Simulation summary

HISS gives interstitial H near the interface of Al2O3 on In0.5Ga0.5As(110) (0.1 Å into the amorphous Al2O3 from interface 2, the lower (110) face of In0.5Ga0.5As against Al2O3, bonded to 1 As at charge +1, bonded to 1 As at charge -1) (remark: one site in one model; one charge is only metastable; the same calculation in HSE06 missed its lab check) a thermodynamic charge-state transition energy (+1/0) from the valence band top of In0.5Ga0.5As of 1.61 eV.